DFT results

r2SCAN run on Ag3PdF6 [P21/c] finished: computed bandgap = 0.40 eV
r2SCAN run on Zr5CSb3 [P63/mcm] finished: computed bandgap = 0.00 eV
r2SCAN run on forsterite (Mg2SiO4) [Pnma] finished: computed bandgap = 5.66 eV; vs lab value: band gap 7.8 eV (forsterite)
r2SCAN+U run on AcVO4 [I41/amd] finished: computed bandgap = 3.56 eV